Computed values

monoclinic BiMnS2 (space group C2/m)
functional: PBEsol
bulk modulus K: 83 GPa

tetragonal TiSiC2 (space group P-4m2)
functional: MACE-MPA-0 (machine-learned potential)
bulk modulus K: 159 GPa

hexagonal NbSc2B6 (space group P6/mmm)
functional: PBEsol
bulk modulus K: 237 GPa

orthorhombic GaAl2Co3Mn3Ta3 (space group Imm2)
functional: PBEsol
bulk modulus K: 230 GPa

orthorhombic PtBaTe (space group Cmcm)
functional: SOGGA
bulk modulus K: 67 GPa

Sc2InAlC (space group P4/mmm)
functional: SevenNet-l3i5 (machine-learned potential)
bulk modulus K: 104 GPa

cubic SnNi2O4 (space group Fd-3m)
functional: rigid-ion Morse (force field)
bulk modulus K: 162 GPa

Sc2V3O8 (space group C2/m)
functional: MACE-MPA-0 (machine-learned potential)
bulk modulus K: 166 GPa

Sc2CF2 MXene
functional: PET-MAD-S 1.6+D3(BJ) (machine-learned potential)
bulk modulus K: 73 GPa

cubic Ga3AlAu4Zr4 (space group P-43m)
functional: MACE-MPA-0 (machine-learned potential)
bulk modulus K: 109 GPa

rhombohedral AlCu2PtSc4 (space group R-3m)
functional: PET-MAD-S 1.6 (machine-learned potential)
bulk modulus K: 89 GPa

Ag2Cu4Al (space group R3m)
functional: EAM (force field)
bulk modulus K: 117 GPa

Ca5Bi2O2 (space group P4/mmm)
functional: r2SCAN
bulk modulus K: 55 GPa

triclinic Hg2Cd3STe4 (space group P1)
functional: SevenNet-l3i5+D3(BJ) (machine-learned potential)
bulk modulus K: 40 GPa

orthorhombic Sc4P3S (space group Cmmm)
functional: HSE06
bulk modulus K: 106 GPa

orthorhombic Bi3Hf (space group Cmcm)
functional: PBEsol
bulk modulus K: 69 GPa

rhombohedral Sn6AuNi3 (space group R-3m)
functional: MACE-MPA-0 (machine-learned potential)
bulk modulus K: 82 GPa

rhombohedral VCu3STe3 (space group R3m)
functional: PBEsol
bulk modulus K: 41 GPa

rhombohedral CrInO3 (space group R-3)
functional: PBEsol
bulk modulus K: 193 GPa

orthorhombic Co4FeSi3 (space group Cmmm)
functional: PBEsol
bulk modulus K: 243 GPa

tetragonal Rh2Zr2SbAs (space group P-4m2)
functional: PBEsol
bulk modulus K: 157 GPa

orthorhombic Hg3CdS2TeSe (space group Amm2)
functional: PBEsol
bulk modulus K: 52 GPa

triclinic AuN2Te (space group P-1)
functional: rev-vdW-DF2
bulk modulus K: 9 GPa

tetragonal RhLaGe (space group I41md)
functional: PBEsol
bulk modulus K: 106 GPa